First-principles data

the reaction HCOOH* → HCO* + OH* on Rh(111) precovered with 1.3 hfac per nm², 1.57 nm² cell, hfac: hexafluoroacetylacetonate by harmonic transition-state theory on r2SCAN+rVV10//rev-vdW-DF2 (remark: the same calculation in rev-vdW-DF2 missed its lab check on clean surfaces' barriers; the barrier may be too high, as the path starts above the reactants' lowest state; any barrier to entering the layer is left out; the slab's lower magnetic state isn't used) -> log10 of the reactive sticking coefficient at 300 °C, neglecting site blocking by the layer -0.1
dissociation of adsorbed HCOOH into HCOO* and H* on Ru(0001) carrying 0.6 p-cymene per nm², 1.59 nm² cell, cymene: p-cymene by harmonic transition-state theory on RPBE//rev-vdW-DF2 (remark: any barrier to entering the layer is left out) -> log10 of the reactive sticking coefficient at 300 °C, neglecting site blocking by the layer -4.5
the reaction MoF5* → MoF4* + F* on Mo(110) precovered with 7.1 CH3 per nm², 1.12 nm² cell by harmonic transition-state theory on optB88-vdW//rev-vdW-DF2 (remark: the same calculation in rev-vdW-DF2 missed its lab check on clean surfaces' barriers; the barrier may be too high, as the path starts above the reactants' lowest state; may be too fast, as any rise to the separated fragments isn't counted) -> log10 of the reactive sticking coefficient at 300 °C, neglecting site blocking by the layer 0.0
dissociation of adsorbed CH3CH2OH into adsorbed CH2CH2OH and H on Ir(111) with 1.9 preadsorbed Cp ligands per nm², 1.61 nm² cell by harmonic transition-state theory on rev-vdW-DF2 (remark: this method missed its lab check on clean surfaces' barriers; the layer has a lower arrangement that the search missed; any barrier to entering the layer is left out) -> log10 of the reactive sticking coefficient at 300 °C, neglecting site blocking by the layer -5.3